Relaxed structures from a DFT study of Ga on Si's site at the Si core of the Frank partial of vacancy type in SiC (P63mc)

They can include metastable forms and reference structures, such as a clean host or a free molecule. Learned potentials proposed many of the starting structures, and made any amorphous part.

The defect in the dipole's cell (C360GaSi359, charge +1), relaxed in r2SCAN:
720
Lattice="15.9459 -19.0004 0.0069 16.0182 19.0004 0.1043 0 0 12.3107" pbc="T T T"
Si 19.469 -8.436 0.049
C 21.251 -8.993 0.053
C 14.192 -6.489 0.05
C 19.477 -6.547 0.072
Si 15.977 -5.931 0.068
Si 21.227 -5.866 0.071
C 16.026 -4.061 0.105
C 21.25 -4.001 0.093
C 10.707 -3.708 0.067
Si 17.787 -3.44 0.11
Si 12.545 -3.336 0.104
C 17.864 -1.567 0.149
Si 21.309 -0.925 0.122
C 8.99 2.866 0.12
Si 21.251 3.98 0.142
C 10.69 5.608 0.117
Si 7.119 5.746 0.066
C 21.279 5.841 0.107
C 16.011 5.932 0.123
Si 12.458 6.377 0.119
Si 17.771 6.571 0.115
C 7.127 7.656 0.065
C 12.466 8.259 0.097
C 17.768 8.463 0.091
Si 10.658 8.682 0.087
Si 15.992 9.08 0.091
C 10.659 10.572 0.067
C 12.688 -1.511 0.187
Si 10.978 -0.869 0.236
Si 16.124 -0.936 0.161
C 16.123 0.93 0.193
Si 19.523 1.549 0.211
Si 14.386 1.551 0.208
C 14.294 3.412 0.163
C 19.493 3.418 0.154
Si 10.734 3.747 0.154
Si 16.032 4.058 0.153
C 11.042 0.919 0.295
C 21.254 0.904 0.281
Si 9.222 1.025 0.399
Si 6.358 0.231 1.223
C 4.496 -0.356 1.344
C 25.388 0.483 1.344
C 7.997 -3.318 1.406
C 2.63 -2.901 1.443
Si 4.46 -2.305 1.417
Si 0.803 0.328 1.424
C 16.791 -16.75 1.468
C 18.622 -14.199 1.519
C 13.242 -14.032 1.5
Si 15.04 -13.483 1.513
Si 20.41 -13.518 1.548
C 15.044 -11.568 1.543
C 9.731 -11.104 1.518
Si 13.287 -10.823 1.536
C 7.944 -8.39 1.501
Si 11.512 -8.148 1.538
C 6.164 -5.675 1.476
Si 7.969 -5.224 1.462
C 30.907 -0.301 1.537
Si 27.257 0.543 1.479
C 6.352 2.286 1.479
Si 2.672 2.88 1.468
C 20.402 -11.587 1.574
Si 18.608 -10.996 1.562
C 18.597 -9.096 1.581
C 13.264 -8.932 1.555
C 23.921 -8.744 1.601
Si 16.827 -8.458 1.577
Si 22.115 -8.304 1.596
C 16.841 -6.568 1.604
C 22.115 -6.426 1.611
C 11.517 -6.266 1.556
Si 18.604 -5.939 1.614
Si 13.336 -5.833 1.592
Si 23.855 -5.707 1.601
C 18.642 -4.066 1.643
C 13.394 -3.984 1.638
C 23.844 -3.842 1.6
Si 15.177 -3.419 1.65
Si 20.39 -3.409 1.643
Si 25.535 -3.13 1.593
Si 9.815 -3.011 1.609
C 29.111 -2.921 1.567
Ga 23.953 -0.883 1.571
C 27.396 2.531 1.563
Si 29.21 3.039 1.575
Si 8.04 3.308 1.632
Si 23.883 3.786 1.574
C 8.031 5.221 1.618
C 23.936 5.633 1.59
Si 25.756 5.999 1.6
Si 9.777 6.098 1.647
Si 20.417 6.504 1.642
C 9.796 7.986 1.629
Si 7.98 8.372 1.606
C 15.122 8.426 1.634
C 20.419 8.386 1.621
Si 23.995 8.721 1.608
Si 13.329 8.944 1.631
Si 18.656 9.076 1.625
C 13.316 10.849 1.608
C 18.641 10.975 1.606
Si 11.509 11.298 1.603
Si 22.202 11.414 1.602
Si 16.859 11.634 1.604
C 11.488 13.233 1.591
C 16.841 13.557 1.583
Si 13.224 14.1 1.581
Si 18.641 14.174 1.576
Si 14.985 16.762 1.554
C 15.272 -1.554 1.698
C 20.483 -1.548 1.684
Si 13.545 -0.915 1.724
Si 18.72 -0.941 1.693
C 18.695 0.925 1.748
Si 16.955 1.562 1.731
C 11.68 3.323 1.705
C 22.103 3.334 1.685
C 16.897 3.438 1.695
Si 13.41 3.991 1.697
Si 18.642 4.054 1.689
C 13.372 5.844 1.663
C 18.642 5.929 1.657
Si 15.126 6.538 1.658
C 9.948 -1.179 1.803
C 13.567 0.927 1.757
Si 11.827 1.508 1.808
Si 22.143 1.486 1.845
C 8.763 -0.068 2.047
C 7.282 -0.559 2.612
Si 7.181 -2.51 2.9
Si 3.573 0.307 2.916
Si 24.592 1.249 2.851
C 14.055 -16.686 3.005
Si 15.886 -16.093 3.014
C 15.919 -14.17 3.047
Si 12.387 -13.298 3.044
Si 8.846 -7.85 3.04
C 8.831 -5.951 3.018
Si 5.313 -4.948 3.007
C 5.346 -3.004 2.967
C 1.725 -0.323 2.954
C 28.095 -0.259 3.047
C 3.592 2.238 2.999
Si 5.409 2.908 3.027
Si 17.718 -13.554 3.062
C 17.719 -11.636 3.093
C 12.383 -11.387 3.07
Si 15.944 -10.968 3.087
Si 21.264 -10.885 3.121
Si 10.637 -10.571 3.06
C 15.934 -9.074 3.109
C 21.251 -8.994 3.129
C 10.599 -8.68 3.07
Si 14.176 -8.367 3.101
Si 19.469 -8.437 3.127
Si 24.791 -8.045 3.141
C 14.193 -6.489 3.128
C 24.787 -6.163 3.137
Si 15.977 -5.931 3.146
Si 10.659 -5.572 3.095
Si 26.504 -5.293 3.14
C 10.706 -3.708 3.145
C 26.472 -3.264 3.133
Si 28.185 -2.294 3.1
Si 29.988 0.366 3.077
C 24.7 3.074 3.093
Si 26.563 3.322 3.11
C 5.386 4.873 3.08
C 26.602 5.24 3.136
Si 7.119 5.746 3.144
Si 23.077 6.324 3.139
C 7.127 7.656 3.143
C 23.078 8.198 3.145
C 10.659 10.572 3.143
C 21.304 10.844 3.143
C 15.973 10.984 3.147
Si 14.176 11.557 3.143
Si 19.539 11.586 3.141
C 14.145 13.501 3.122
C 19.528 13.506 3.119
Si 15.933 14.191 3.118
C 15.906 16.12 3.096
Si 17.734 16.753 3.084
C 19.476 -6.549 3.15
Si 21.226 -5.87 3.158
C 16.026 -4.061 3.182
C 21.248 -4.007 3.176
Si 17.787 -3.44 3.188
Si 12.545 -3.336 3.181
Si 22.976 -3.317 3.172
C 17.865 -1.567 3.228
C 23.092 -1.467 3.228
Si 16.125 -0.936 3.238
C 8.99 2.866 3.197
C 14.294 3.411 3.24
C 19.496 3.418 3.231
Si 10.734 3.747 3.232
Si 21.253 3.979 3.223
Si 16.032 4.057 3.23
C 10.69 5.608 3.194
C 21.28 5.84 3.181
C 16.011 5.932 3.2
Si 12.458 6.377 3.197
Si 17.771 6.571 3.192
C 12.466 8.259 3.174
C 17.768 8.463 3.168
Si 10.658 8.682 3.165
Si 21.323 8.954 3.155
Si 15.992 9.08 3.168
C 12.688 -1.511 3.264
Si 10.978 -0.869 3.313
Si 21.321 -0.927 3.253
C 16.124 0.93 3.27
Si 19.541 1.549 3.295
Si 14.387 1.551 3.285
C 11.042 0.919 3.372
C 21.289 0.907 3.373
Si 9.222 1.025 3.476
Si 6.358 0.23 4.3
C 4.496 -0.357 4.422
C 25.284 0.438 4.444
C 16.79 -16.751 4.547
Si 7.969 -5.224 4.539
C 7.997 -3.318 4.484
C 2.629 -2.901 4.521
Si 4.46 -2.305 4.495
Si 0.801 0.327 4.503
Si 2.671 2.879 4.547
C 18.622 -14.199 4.597
C 13.237 -14.039 4.578
Si 15.036 -13.487 4.59
Si 20.409 -13.518 4.625
C 15.043 -11.57 4.62
C 9.731 -11.103 4.596
Si 18.608 -10.997 4.64
Si 13.286 -10.823 4.614
C 13.264 -8.932 4.632
C 7.944 -8.389 4.578
Si 11.512 -8.148 4.616
C 11.517 -6.266 4.634
C 6.164 -5.676 4.553
C 29.11 -2.925 4.642
C 30.906 -0.303 4.617
Si 27.212 0.529 4.567
C 6.352 2.286 4.557
C 27.374 2.516 4.641
Si 14.981 16.76 4.633
C 20.402 -11.587 4.652
C 18.597 -9.097 4.659
C 23.923 -8.746 4.679
Si 16.827 -8.458 4.655
Si 22.114 -8.309 4.676
C 16.84 -6.569 4.682
C 22.114 -6.441 4.691
Si 18.603 -5.94 4.693
Si 13.335 -5.833 4.669
Si 23.858 -5.721 4.692
C 18.639 -4.068 4.721
C 13.394 -3.984 4.716
C 23.845 -3.905 4.689
Si 15.176 -3.419 4.727
Si 20.384 -3.41 4.725
Si 9.815 -3.011 4.687
Si 25.478 -2.971 4.701
Si 24.204 -1.1 4.659
Si 29.198 3.028 4.653
Si 8.04 3.308 4.71
Si 23.878 3.793 4.661
C 8.031 5.22 4.696
C 23.936 5.638 4.665
C 13.372 5.844 4.74
C 18.643 5.929 4.734
Si 25.756 6.001 4.68
Si 9.778 6.097 4.724
Si 15.126 6.538 4.735
Si 20.417 6.504 4.719
C 9.797 7.984 4.706
Si 7.981 8.372 4.684
C 15.122 8.426 4.711
C 20.419 8.386 4.698
Si 23.995 8.721 4.686
Si 13.329 8.943 4.709
Si 18.657 9.076 4.702
C 13.317 10.849 4.685
C 18.641 10.975 4.683
Si 11.509 11.298 4.68
Si 22.202 11.414 4.679
Si 16.859 11.634 4.681
C 11.491 13.233 4.665
C 16.841 13.557 4.66
Si 13.223 14.098 4.657
Si 18.641 14.174 4.653
C 15.272 -1.554 4.775
C 20.462 -1.55 4.777
Si 13.545 -0.915 4.801
Si 18.711 -0.939 4.777
C 13.567 0.927 4.834
C 18.697 0.926 4.825
Si 16.957 1.563 4.807
C 11.68 3.323 4.783
C 16.897 3.439 4.772
C 22.096 3.35 4.767
Si 13.41 3.991 4.774
Si 18.643 4.054 4.767
C 9.947 -1.179 4.881
Si 11.827 1.508 4.885
Si 22.172 1.507 4.958
C 8.763 -0.068 5.125
C 7.282 -0.559 5.69
Si 24.487 1.273 5.918
C 5.346 -3.004 6.044
Si 7.18 -2.51 5.978
C 1.725 -0.324 6.032
Si 3.572 0.306 5.994
C 14.047 -16.692 6.083
Si 15.881 -16.096 6.091
C 15.917 -14.172 6.124
Si 17.716 -13.556 6.14
Si 12.386 -13.297 6.122
C 12.384 -11.386 6.148
Si 10.638 -10.57 6.138
C 10.599 -8.68 6.148
Si 8.846 -7.85 6.117
C 8.83 -5.951 6.096
Si 5.313 -4.948 6.085
C 28.071 -0.271 6.123
C 3.591 2.238 6.077
Si 5.408 2.908 6.104
C 17.718 -11.637 6.171
Si 15.943 -10.97 6.165
Si 21.264 -10.887 6.2
C 15.934 -9.075 6.186
C 21.251 -8.998 6.208
Si 14.176 -8.367 6.178
Si 19.47 -8.437 6.205
Si 24.798 -8.046 6.222
C 14.192 -6.49 6.205
C 19.477 -6.549 6.228
C 24.801 -6.175 6.221
Si 15.976 -5.931 6.224
Si 21.229 -5.87 6.233
Si 10.658 -5.572 6.172
Si 26.517 -5.266 6.221
C 10.706 -3.708 6.222
Si 22.983 -3.321 6.225
C 26.496 -3.336 6.211
Si 28.164 -2.326 6.182
C 23.143 -1.426 6.214
Si 29.974 0.359 6.153
C 24.704 3.089 6.174
Si 26.551 3.325 6.191
C 5.386 4.872 6.157
C 26.605 5.244 6.213
Si 7.119 5.746 6.222
Si 23.076 6.326 6.217
C 7.128 7.655 6.22
C 23.078 8.2 6.223
C 17.769 8.463 6.245
Si 10.661 8.681 6.242
Si 21.322 8.954 6.233
Si 15.993 9.079 6.246
C 10.664 10.566 6.221
C 21.303 10.844 6.22
C 15.974 10.984 6.224
Si 14.176 11.555 6.221
Si 19.539 11.586 6.218
C 14.145 13.499 6.199
C 19.527 13.506 6.197
Si 15.931 14.19 6.195
C 15.905 16.119 6.174
Si 17.733 16.752 6.161
C 16.024 -4.061 6.26
C 21.248 -4.003 6.253
Si 17.785 -3.44 6.266
Si 12.544 -3.336 6.259
C 17.858 -1.567 6.308
C 12.687 -1.511 6.341
Si 16.121 -0.935 6.317
Si 21.345 -0.918 6.312
C 16.124 0.93 6.347
C 8.99 2.866 6.275
C 14.294 3.412 6.318
C 19.494 3.419 6.31
Si 10.734 3.747 6.309
Si 21.25 3.986 6.302
Si 16.032 4.057 6.308
C 10.69 5.607 6.271
C 21.278 5.846 6.26
C 16.012 5.931 6.278
Si 12.459 6.376 6.274
Si 17.772 6.571 6.27
C 12.469 8.256 6.252
Si 10.977 -0.869 6.39
C 11.042 0.919 6.449
Si 19.537 1.55 6.375
Si 14.387 1.551 6.362
C 21.276 0.912 6.455
Si 9.222 1.025 6.554
Si 6.358 0.23 7.378
C 4.496 -0.357 7.499
C 25.261 0.454 7.504
C 16.788 -16.752 7.624
C 6.163 -5.676 7.631
Si 7.969 -5.224 7.617
C 7.997 -3.318 7.561
C 2.629 -2.902 7.598
Si 4.459 -2.306 7.572
Si 0.798 0.326 7.579
Si 27.192 0.532 7.637
C 6.352 2.286 7.635
Si 2.67 2.878 7.624
C 18.621 -14.2 7.675
C 13.236 -14.039 7.655
Si 15.035 -13.488 7.668
Si 20.409 -13.519 7.703
C 15.042 -11.571 7.698
C 20.402 -11.588 7.73
C 9.732 -11.101 7.673
Si 18.607 -10.997 7.717
Si 13.286 -10.823 7.691
C 18.596 -9.097 7.737
C 13.264 -8.932 7.71
Si 16.827 -8.458 7.732
C 7.944 -8.389 7.656
Si 11.512 -8.148 7.694
C 11.516 -6.266 7.712
Si 13.335 -5.833 7.747
C 29.111 -2.931 7.723
Si 24.22 -1.105 7.702
C 30.901 -0.305 7.693
C 27.371 2.518 7.718
Si 29.194 3.027 7.73
Si 23.88 3.798 7.734
C 23.936 5.643 7.744
C 11.497 13.216 7.747
C 16.84 13.557 7.738
Si 13.219 14.092 7.737
Si 18.64 14.174 7.731
Si 14.978 16.758 7.71
C 23.924 -8.748 7.758
Si 22.116 -8.309 7.752
C 16.84 -6.569 7.759
C 22.116 -6.44 7.767
Si 18.603 -5.94 7.77
Si 23.862 -5.717 7.758
C 18.639 -4.067 7.798
C 13.393 -3.984 7.793
C 23.844 -3.897 7.757
Si 15.175 -3.419 7.805
Si 20.385 -3.408 7.798
Si 9.815 -3.011 7.765
Si 25.493 -2.974 7.751
C 20.476 -1.548 7.838
Si 18.717 -0.939 7.848
Si 8.04 3.308 7.788
C 22.096 3.354 7.844
Si 18.642 4.055 7.845
C 8.031 5.22 7.774
C 13.373 5.843 7.818
C 18.642 5.93 7.813
Si 25.757 6.002 7.757
Si 9.778 6.098 7.802
Si 15.127 6.537 7.813
Si 20.417 6.506 7.798
C 9.798 7.984 7.784
Si 7.982 8.372 7.762
C 15.124 8.424 7.789
C 20.419 8.388 7.776
Si 23.995 8.722 7.764
Si 13.331 8.942 7.786
Si 18.656 9.076 7.78
C 13.32 10.845 7.763
C 18.641 10.976 7.761
Si 11.512 11.299 7.758
Si 22.202 11.414 7.757
Si 16.859 11.634 7.759
C 15.267 -1.554 7.852
Si 13.542 -0.915 7.879
C 13.565 0.927 7.911
C 18.692 0.926 7.903
Si 16.954 1.562 7.885
C 11.68 3.323 7.861
C 16.896 3.439 7.85
Si 13.41 3.991 7.851
C 9.948 -1.179 7.959
Si 11.826 1.508 7.963
Si 22.165 1.51 8.034
C 8.763 -0.068 8.202
C 7.282 -0.559 8.767
Si 24.481 1.274 8.986
C 5.346 -3.004 9.122
Si 7.18 -2.51 9.055
C 1.725 -0.324 9.107
Si 3.573 0.306 9.071
C 14.047 -16.692 9.159
Si 15.881 -16.096 9.168
C 15.917 -14.172 9.202
Si 17.716 -13.556 9.217
Si 12.386 -13.297 9.199
C 17.718 -11.637 9.249
C 12.384 -11.385 9.226
Si 15.943 -10.97 9.242
Si 10.638 -10.57 9.215
C 10.599 -8.679 9.226
Si 8.846 -7.85 9.195
C 8.83 -5.951 9.174
Si 5.313 -4.948 9.162
C 23.141 -1.423 9.25
C 28.068 -0.27 9.195
Si 29.972 0.359 9.227
C 3.591 2.238 9.154
Si 5.408 2.908 9.182
C 5.386 4.872 9.235
Si 17.733 16.752 9.239
Si 21.264 -10.887 9.277
C 15.934 -9.075 9.264
C 21.251 -8.997 9.285
Si 14.176 -8.367 9.256
Si 19.47 -8.437 9.282
Si 24.797 -8.044 9.296
C 14.192 -6.49 9.283
C 19.477 -6.548 9.305
C 24.8 -6.172 9.295
Si 15.976 -5.931 9.301
Si 21.229 -5.869 9.306
Si 10.658 -5.572 9.25
Si 26.516 -5.263 9.287
C 16.024 -4.061 9.338
C 21.247 -4.003 9.327
C 10.706 -3.708 9.3
Si 17.784 -3.44 9.342
Si 12.545 -3.336 9.337
Si 22.982 -3.319 9.287
C 26.494 -3.334 9.285
Si 28.163 -2.325 9.255
C 24.703 3.089 9.251
Si 26.55 3.324 9.267
C 26.605 5.244 9.291
C 10.69 5.607 9.35
Si 7.119 5.746 9.3
C 21.279 5.846 9.34
Si 23.077 6.326 9.295
Si 17.771 6.571 9.348
C 7.127 7.655 9.298
C 23.078 8.2 9.302
C 12.469 8.256 9.33
C 17.769 8.464 9.324
Si 10.661 8.681 9.321
Si 21.323 8.954 9.311
Si 15.992 9.079 9.324
C 10.663 10.567 9.3
C 21.304 10.845 9.299
C 15.974 10.984 9.303
Si 14.176 11.555 9.298
Si 19.539 11.586 9.296
C 14.145 13.499 9.28
C 19.528 13.506 9.274
Si 15.931 14.19 9.274
C 15.905 16.119 9.251
C 17.856 -1.567 9.377
C 12.687 -1.511 9.42
Si 16.119 -0.935 9.391
Si 21.342 -0.919 9.377
C 16.12 0.93 9.423
Si 14.385 1.551 9.439
C 8.99 2.866 9.353
C 14.293 3.412 9.395
C 19.494 3.419 9.388
Si 10.734 3.747 9.387
Si 21.251 3.986 9.378
Si 16.031 4.058 9.385
C 16.011 5.932 9.356
Si 12.459 6.376 9.352
Si 10.977 -0.869 9.469
C 11.042 0.919 9.527
C 21.271 0.91 9.531
Si 19.533 1.549 9.452
Si 9.222 1.025 9.632
Si 6.358 0.23 10.455
C 7.997 -3.318 10.639
Si 4.46 -2.305 10.65
C 4.496 -0.357 10.577
C 25.268 0.449 10.572
C 16.79 -16.751 10.7
C 13.237 -14.038 10.733
Si 15.036 -13.487 10.745
C 7.944 -8.389 10.734
C 6.164 -5.675 10.709
Si 7.969 -5.224 10.695
C 2.629 -2.901 10.676
Si 0.802 0.327 10.655
Si 27.2 0.532 10.709
C 6.352 2.286 10.712
Si 2.671 2.879 10.701
C 18.622 -14.199 10.752
Si 20.409 -13.518 10.781
C 15.043 -11.57 10.775
C 20.402 -11.587 10.808
C 9.731 -11.102 10.751
Si 18.608 -10.997 10.795
Si 13.287 -10.822 10.769
C 18.597 -9.097 10.814
C 13.264 -8.931 10.788
C 23.923 -8.745 10.835
Si 16.827 -8.458 10.81
Si 22.114 -8.308 10.828
Si 11.512 -8.148 10.771
C 16.84 -6.569 10.837
C 22.114 -6.438 10.843
C 11.517 -6.266 10.789
Si 18.603 -5.94 10.846
Si 13.335 -5.833 10.824
Si 23.856 -5.715 10.826
C 23.843 -3.897 10.827
Si 9.815 -3.011 10.843
Si 25.475 -2.963 10.802
C 29.11 -2.925 10.802
Si 24.198 -1.091 10.751
C 30.907 -0.303 10.766
C 27.373 2.517 10.796
Si 29.197 3.028 10.807
Si 23.882 3.792 10.811
C 23.937 5.638 10.824
Si 25.758 6.001 10.834
Si 7.981 8.373 10.839
Si 23.995 8.721 10.842
C 13.316 10.849 10.842
C 18.641 10.975 10.839
Si 11.509 11.299 10.837
Si 22.202 11.414 10.835
Si 16.859 11.634 10.837
C 11.491 13.234 10.828
C 16.841 13.557 10.816
Si 13.223 14.099 10.816
Si 18.641 14.174 10.809
Si 14.981 16.76 10.786
C 18.638 -4.068 10.875
C 13.394 -3.984 10.871
Si 15.176 -3.419 10.883
Si 20.382 -3.41 10.871
C 15.271 -1.554 10.931
C 20.454 -1.551 10.897
Si 18.705 -0.939 10.918
Si 8.04 3.308 10.865
C 11.68 3.323 10.939
C 22.099 3.348 10.921
C 16.895 3.439 10.928
Si 13.41 3.991 10.93
Si 18.64 4.055 10.922
C 8.031 5.22 10.851
C 13.372 5.844 10.896
C 18.642 5.93 10.89
Si 9.778 6.098 10.88
Si 15.126 6.538 10.891
Si 20.417 6.505 10.876
C 9.797 7.985 10.862
C 15.122 8.426 10.867
C 20.419 8.387 10.855
Si 13.329 8.943 10.864
Si 18.656 9.076 10.858
C 9.948 -1.179 11.036
Si 13.545 -0.915 10.957
C 13.566 0.927 10.989
C 18.684 0.925 10.977
Si 11.827 1.508 11.041
Si 16.949 1.563 10.961
Si 22.165 1.503 11.105
C 8.763 -0.068 11.28
C 7.282 -0.559 11.845
Si 7.181 -2.51 12.133
Si 3.573 0.307 12.149
Si 24.523 1.262 12.066
C 14.055 -16.687 12.236
Si 15.886 -16.093 12.245
Si 5.313 -4.948 12.24
C 5.346 -3.004 12.2
C 23.086 -1.44 12.246
C 1.725 -0.323 12.185
C 3.592 2.238 12.231
C 15.919 -14.17 12.279
Si 17.718 -13.554 12.295
Si 12.388 -13.296 12.276
C 17.719 -11.636 12.326
C 12.384 -11.385 12.303
Si 15.944 -10.969 12.32
Si 10.637 -10.571 12.293
C 15.934 -9.074 12.341
C 10.599 -8.68 12.304
Si 14.176 -8.367 12.334
Si 8.846 -7.85 12.273
C 8.831 -5.951 12.252
Si 10.659 -5.572 12.328
Si 22.975 -3.3 12.345
Si 28.185 -2.293 12.334
C 28.097 -0.261 12.267
Si 29.988 0.365 12.301
Si 5.409 2.908 12.259
C 24.711 3.082 12.333
Si 26.561 3.324 12.347
C 5.386 4.873 12.313
C 15.906 16.12 12.328
Si 17.734 16.753 12.316
Si 21.264 -10.885 12.355
Si 24.791 -8.045 12.375
C 24.787 -6.163 12.375
Si 26.503 -5.292 12.366
C 26.471 -3.262 12.361
C 26.606 5.244 12.368
Si 23.077 6.323 12.373
C 23.078 8.198 12.379
Si 21.323 8.954 12.389
C 21.304 10.844 12.376
C 15.973 10.984 12.38
Si 14.176 11.557 12.376
Si 19.539 11.586 12.374
C 14.146 13.501 12.358
C 19.528 13.506 12.352
Si 15.933 14.191 12.351
